hydroxyl-covered (0001) face of alpha-Al2O3 bearing 15.3 bridged OH groups per square nanometre, C atom (in a molecule with no bond to the surface; bonded to 2 H, C and Ru; one of 2 alike) of intact adsorbed tricarbonyl(2,3-dimethylbutadiene)ruthenium, surface concentration Γ = 0.73 nm⁻²; r2SCAN ΔSCF on r2SCAN+rVV10 geometries (remark: not checked against measurements); core-level C 1s binding-energy shift (relative to C bonded to 2 H, C and Ru in gaseous Ru(dmbd)(CO)3): -1.32 eV; initial-state part of the C 1s shift (relative to C bonded to 2 H, C and Ru in gaseous Ru(dmbd)(CO)3): -0.56 eV; final-state (screening) part of the C 1s shift (relative to C bonded to 2 H, C and Ru in gaseous Ru(dmbd)(CO)3): -0.76 eV
amorphous InGaZnO_x (In/Ga/Zn molar ratio 2/1/2), Zn atom (bonded to 4 O at 1.89 to 2.05 Å), undefected host, quenched structure no. 6; LAK on r2SCAN geometries (remark: such values missed their lab check; a learned potential made the glass); quadrupole coupling C_Q of ⁶⁷Zn: -26.1 MHz
the reaction CH3CH2OH* → CH3CHOH* + H* on Rh(111) precovered with 1.9 (Cp) per nm², 1.57 nm² cell; harmonic transition-state theory on optB88-vdW//rev-vdW-DF2 (remark: the same calculation in rev-vdW-DF2 missed its lab check on clean surfaces' barriers); log10 of the forward rate constant in s⁻¹ (200 °C): 6.9; log10 of the forward rate constant in s⁻¹ (300 °C): 8.0; log10 of the forward rate constant in s⁻¹ (400 °C): 8.7; log10 of the backward rate constant in s⁻¹ (300 °C, per site at unit coverages): 7.1
rhenium cluster (n = 2) on a bare AlN(10-10) substrate, most favorable lying-down configuration; r2SCAN+rVV10; shortest Re-Re distance within the cluster: 2.19 Å; shortest distance to a surface N atom: 2.01 Å; net Bader charge on the cluster: -0.33 e; net Hirshfeld spin moment on the cluster: 1.9 μB; adhesion energy against the free cluster frozen in this shape (positive if bound): 5.90 eV
4H-silicon carbide, P-Cl pair (P_Si–Cl_C), 4H polytype, charge +2, on the C site with 4 Si at 1.89 Å and the Si site with 4 C at 1.89 to 1.90 Å, atom: C with 1 P at 1.80 Å and 3 Si at 1.91 to 1.92 Å, 1.8 Å from the defect; HSE06 ΔSCF on r2SCAN geometries (remark: such values missed their lab check); core-level C 1s binding-energy shift (relative to the same site in the perfect crystal): 1.36 eV; core-level C 1s binding-energy shift (relative to the mean over C's sites in the perfect crystal): 1.34 eV
hydroxylated monoclinic HfO2(-111), with 2.3 terminal OH and 2.3 bridging OH per nm², band of the C-C stretch of CH bonded to two C and Ru (the lower in wavenumber of 2 such; one mode per cell) at the reacting site after the step O-H* + RuCp2 → O-Ru(C5H5)* + CpH, 1.3 nm² cell; rev-vdW-DF2 (remark: the product may have lower forms); mean length of the stretching bonds: 1.438 Å
PZT 50/50 (R3m, no. 160), Pb-site Fe (Fe_Pb), Wyckoff 3a site with 9 O neighbours, mean distance 2.77 Å, chemical potentials set to the elemental phases; HSE (remark: not converged with the cell's size; a lower state may be missing; a hybrid suits this metal reservoir poorly; not checked against measurements); formation energy with Fermi level at valence band top (charge -2): 6.26 eV
indium zinc oxide (amorphous, 2 In per 1 Zn), In atom (with a share of the trapped electrons; neighbours O at 2.13, 2.15, 2.18 and 2.20 Å; nearest metal In at 2.81 Å; 4.08 Å from the defect) at interstitial H (charge -1; as a hydroxyl; nearest metals In at 2.4 Å, In at 2.5 Å, In at 2.6 Å, Zn at 2.6 Å and In at 2.9 Å); r2SCAN ΔSCF (remark: not checked against measurements; a learned potential made the glass; the structure isn't a minimum in HSE06; it may ionize in a larger cell; metals trap two of the electrons, and in HSE06 such forms are almost never as stable as charge +1; includes a lasting rearrangement of the glass; without the cell's charged background, about 0.2 eV higher per unit of positive charge); core-level In 3d binding-energy shift (relative to its element's mean in the defect-free film): -0.49 eV
OSG (SiCOH) with a Si-CH2-Si to Si-O-Si ratio of 1:3 (Si32C16O48H32 cell), reaction Si-C + HBr → Si-Br + H-C of one molecule with one Si-C bond, scission of one 1.87 Å bond chosen for its low-energy product, with 2 O and 2 C around the attacked silicon and 2 H and 2 Si around the leaving carbon, whose other bonds lie 103°, 114° and 116° from it; PBE0-D3(BJ) on r2SCAN+rVV10 geometries (remark: the glass is a bond-switching model); calculated gap of the cell at Γ (before the molecule comes): 7.13 eV; calculated gap of the cell at Γ (with the molecule beside it, before it reacts): 7.19 eV; calculated gap of the cell at Γ (at the transition state): 6.30 eV; calculated gap of the cell at Γ (in the product): 7.14 eV
Ir(EtCp)(chd) adsorbed on Ir(111) precovered with 5.6 NH per nm², 1.61 nm² cell, chd: 1,3-cyclohexadiene; rev-vdW-DF2 (remark: this method missed its lab check on clean surfaces; the layer rearranges into a lower form than its reference; the search may have missed a lower arrangement of the layer); adsorption energy (negative if bound): -0.79 eV
a bilayer of SnSSe (Se-Sn-S from the bottom) on SnSe2 in AbC BcA stacking, sites lettered from the bottom, anions in capitals, strained to a common lattice; optB86b-vdW (remark: not checked against measurements); valence band maximum relative to the vacuum above: -6.336 eV; conduction band minimum relative to the vacuum above: -5.904 eV
arsenic vacancy near the interface between Al2O3 and In-terminated InAs(001), 5.1 Å into the InAs from interface 1, the upper cation-terminated (001) face of InAs against Al2O3, at a site bonded to 4 In, Fermi level at the VBM of InAs, against grey As; HISS (remark: one site in one model; not checked against measurements); formation energy (charge +1): 2.54 eV; formation energy (charge 0): 3.49 eV; formation energy (charge -1): 4.26 eV; formation energy (charge -2): 5.63 eV